DFT results

r2SCAN+D3(BJ) gives neutral Te on the S site (site 1 of 3) in Ga4TeS3 [P3m1, trigonal] (cell size N_atoms = 32) an average outward displacement of the defect's nearest neighbors of 0.109 Å and a maximum change in position of a host atom of 0.115 Å.
r²SCAN predicts that neutral Sr on the Ca site in strontium calcium zinc silicide SrCa2Zn2Si2 [R-3m, rhombohedral] (cell size N_atoms = 28) has an average outward displacement of the defect's nearest neighbors of 0.013 Å and a maximum change in position of a host atom of 0.055 Å.
r²SCAN gives a neutral Te vacancy (site 2 of 2) in Ba4SeTe3 [Cmmm, orthorhombic] (cell size N_atoms = 32) an average outward displacement of the defect's nearest neighbors of 0.034 Å and a maximum change in position of a host atom of 0.042 Å.
r²SCAN predicts that a neutral Si-on-Ge antisite (next to 4 Ge) in Ge3Si [Cmcm] (32-atom cell) has an average outward displacement of the defect's nearest neighbors of -0.038 Å and a maximum change in position of a host atom of 0.040 Å.